compound & space group & case & functional & remark & formation enthalpy [eV/atom] & expt. \\
\hline
Ag2Ga2SSe3 & P3m1 & - & PET-OMat-S (machine-learned potential) & doubtful: it includes the strain energy of another functional's geometry & -0.07 & - \\
cubic HfO$_{2}$ & Fm$\bar{3}$m & - & DFT (PBEsol) & doubtful: it includes the strain energy of another functional's geometry & -3.50 & HfO2 (monoclinic, P21/c): formation enthalpy = -1145 kJ/mol \\
In$_{2}$AlP$_{3}$ & P3m1 & - & DFT (PBEsol) & - & -0.30 & - \\
Ti$_{2}$NbVN$_{4}$ & R3m & - & MACE-MPA-0 (machine-learned potential) & - & -1.38 & - \\
ordered In$_{0.5}$Ga$_{0.5}$Sb$_{0.5}$As$_{0.5}$ & R3m & - & PET-OMat-S (machine-learned potential) & - & -0.15 & - \\
LaPbAlTiO$_{6}$ & F$\bar{4}$3m & - & r2SCAN meta-GGA & - & -3.11 & - \\
ZrTi5N6 & C2/m & - & AM05 & - & -2.03 & - \\
ordered CdSe$_{0.875}$Te$_{0.125}$ & C2/m & - & PET-OMAD-S (machine-learned potential) & - & -0.44 & - \\
CoAl & Pmm2 & Pm before optimization & DFT (PBE) & - & -0.29 & CoAl (CsCl type, Pm-3m): formation enthalpy = -26.4 kcal/mol \\
CuAgI$_{2}$ & P$\bar{4}$m2 & - & DFT (PBEsol) & - & -0.31 & - \\
Al7Mo & Pm-3 & - & PET-MAD-S 1.6 (machine-learned potential) & - & -0.13 & - \\
Bi5AsSe4Te5 & P3m1 & - & r2SCAN meta-GGA & doubtful: it includes the strain energy of another functional's geometry & -0.26 & - \\
Li4SiCS6 & C2 & - & r2SCAN+D4 & doubtful: it includes the strain energy of another functional's geometry & -0.87 & - \\
GeSb & Fm$\bar{3}$m & - & MACE-MPA-0 (machine-learned potential) & - & 0.13 & - \\
MgNi$_{2}$O$_{3}$ & P$\bar{3}$m1 & - & DFT (PBEsol) & - & -1.32 & - \\
Sn$_{2}$CGe & P3m1 & - & SevenNet-l3i5 (machine-learned potential) & - & 0.60 & - \\
RbYV$_{2}$O$_{6}$ & P4/mmm & - & r2SCAN meta-GGA & doubtful: it includes the strain energy of another functional's geometry & -2.81 & - \\
Li$_{2}$Pd$_{3}$SO$_{8}$ & R$\bar{3}$m & - & MACE-MPA-0 (machine-learned potential) & - & -0.95 & - \\
ordered In$_{0.5}$GaAl$_{0.5}$O$_{3}$ & Cm & - & RPBE & doubtful: it includes the strain energy of another functional's geometry & -1.87 & - \\
WS$_{3}$ & P6/mmm & - & PET-MAD-S 1.6 (machine-learned potential) & - & -0.16 & - \\
Hf2Ru2VN5 & I4/mmm & - & DFT (PBEsol) & - & -0.84 & - \\
K$_{5}$AgTe$_{3}$ & P$\bar{6}$2m & - & DFT (PBE) & - & -0.80 & - \\
Nb$_{4}$Hf$_{2}$C$_{3}$ & C2/m & - & DFT (PBE) & - & -0.58 & - \\
TaW$_{2}$MoS$_{8}$ & P3m1 & - & TPSS & doubtful: it includes the strain energy of another functional's geometry & -0.85 & - \\
ordered Mg$_{2}$Hf$_{0.5}$Ti$_{0.5}$O$_{4}$ & P222$_{1}$ & - & MACE-MPA-0+D3(BJ) (machine-learned potential) & - & -3.18 & - \\
ordered W$_{0.5}$Mo$_{0.5}$N & P$\bar{3}$m1 & - & RPBE & doubtful: it includes the strain energy of another functional's geometry & -0.13 & - \\
LaScAl$_{2}$O$_{6}$ & P4/nbm & - & DFT (PBEsol) & - & -3.25 & - \\
Ni$_{2}$GeSi$_{2}$ & I4/mmm & - & DFT (PBEsol) & - & -0.17 & - \\
LaGaTe$_{2}$H$_{2}$ & Pmm2 & - & DFT (PBEsol) & - & -0.38 & - \\
ZnSnN$_{2}$ & R3m & - & PET-MAD-S 1.6 (machine-learned potential) & - & -0.02 & - \\
LiAlHf$_{2}$O$_{6}$ & Pmm2 & - & DFT (PBEsol) & - & -2.96 & - \\
AlB$_{5}$N$_{6}$ & P$\bar{6}$m2 & - & PET-OMAD-S+D3(BJ) (machine-learned potential) & - & -0.81 & - \\